First-principles data

Q: What does r²SCAN give for an O atom (bonded to 4 In; 3.50 Å from the defect) at interstitial H (charge -1; as H on metal; nearest metals In at 1.9 Å, In at 2.0 Å, In at 2.9 Å, In at 3.1 Å and In at 3.3 Å) in amorphous indium zinc oxide with an atomic In:Zn ratio of 5:1 (remark: not checked against measurements; a learned potential made the glass; usually not the lowest form at this charge; includes a lasting rearrangement of the glass; without the cell's charged background, about 0.2 eV higher per unit of positive charge; with the core hole its sign may differ)?
A: The O 1s binding energy shift without final-state effects, relative to the O average in the defect-free film is -0.25 eV and the initial-state oxygen 1s core-electron binding energy minus that of the same atom without the defect is -0.03 eV.

Task: estimate the r²SCAN result for an O atom (bonded to 1 In, 1 Ga and 1 Zn; 3.83 Å from the defect) at an O vacancy (charge +2; the missing O was bonded to 2 Ga and 2 Zn; nearest metals Ga at 2.0 Å, Zn at 2.4 Å, Ga at 2.8 Å, Zn at 2.9 Å and Zn at 3.3 Å) in amorphous oxide with a metal composition of In:Ga:Zn = 1:4:1 (remark: not checked against measurements; a learned potential made the glass; without the cell's charged background, about 0.2 eV higher per unit of positive charge; with the core hole its sign may differ).
Answer: O 1s binding energy shift without final-state effects, relative to the O average in the defect-free film -0.23 eV and initial-state oxygen 1s core-electron binding energy minus that of the same atom without the defect 0.21 eV

Task: estimate the r²SCAN result for an O atom (bonded to 3 Ga; 2.87 Å from the defect) at an O vacancy (charge 0; the missing O was bonded to 3 Ga; nearest metals Ga at 1.5 Å, Ga at 1.6 Å, Ga at 2.2 Å, Ga at 3.1 Å and Zn at 3.5 Å) in amorphous Ga-Zn oxide (Ga:Zn = 5:1) (remark: not checked against measurements; a learned potential made the glass; with the core hole its sign may differ).
Answer: O 1s binding energy shift without final-state effects, relative to the O average in the defect-free film 0.58 eV and initial-state oxygen 1s core-electron binding energy minus that of the same atom without the defect 0.36 eV

Task: estimate the r²SCAN result for an O atom (bonded to 3 In and 1 Ga; 3.56 Å from the defect) at interstitial H (charge -1; as H on metal; nearest metals Ga at 1.7 Å, In at 2.1 Å, Ga at 2.5 Å, Ga at 3.1 Å and Ga at 3.4 Å) in amorphous indium gallium oxide with an atomic In:Ga ratio of 1:2 (remark: not checked against measurements; a learned potential made the glass; usually not the lowest form at this charge; without the cell's charged background, about 0.2 eV higher per unit of positive charge; with the core hole its sign may differ).
Answer: O 1s binding energy shift without final-state effects, relative to the O average in the defect-free film -0.01 eV and initial-state oxygen 1s core-electron binding energy minus that of the same atom without the defect -0.03 eV